Computed values

Q: What does r2SCAN+rVV10 give for In/Mo(211) (single adatom) (remark: the slab's magnetism may be an artefact)?
A: The distance to the nearest Mo atom (at its lowest site) is 2.83 Å, the height above the clean surface's outermost atom (at its lowest site) is 1.53 Å, the Bader charge (at its lowest site) is -0.11 e and the magnitude of its Hirshfeld spin moment (at its lowest site) is 0.01 μB.

Task: estimate the r2SCAN+rVV10 result for a single W atom adsorbed on a pseudomorphic Mo bilayer on Ru(0001) (remark: the adatom is partly embedded, or the surface buckles under it; the added element's arrangement is assumed).
Answer: distance to the nearest Mo atom (at its lowest site) 2.41 Å, height above the clean surface's outermost atom (at its lowest site) 1.77 Å, Bader charge (at its lowest site) -0.11 e and magnitude of its Hirshfeld spin moment (at its lowest site) 0.00 μB